crystal & space group & case & method & result \\
\hline
inverse spinel zinc orthostannate & P4₁22, No. 91 & Ni_Zn, 4a site, CN = 6 (O), d_avg = 2.13 Å & DD-RSH-CAM & d_min(Ni–O), q = +2 2.05 Å; Ni dopant offset from the lattice site at q = +2 0.16 Å; d_min(Ni–O), q = +1 1.96 Å; Ni dopant offset from the lattice site at q = +1 0.06 Å; d_min(Ni–O), q = 0 2.07 Å; Ni dopant offset from the lattice site at q = 0 0.07 Å \\
ferroelectric LiNbO3 & R3c & Ni on Nb's site & HSE06 hybrid DFT & d_min(Ni–O), q = -5 2.01 Å; Ni dopant offset from the lattice site at q = -5 0.12 Å \\
tetragonal hafnia & - & Ni_Hf & HSE06 hybrid DFT & d_min(Ni–O), q = +3 1.81 Å; Ni dopant offset from the lattice site at q = +3 0.40 Å; d_min(Ni–O), q = -1 1.91 Å; Ni dopant offset from the lattice site at q = -1 0.00 Å; d_min(Ni–O), q = -2 2.03 Å; Ni dopant offset from the lattice site at q = -2 0.27 Å \\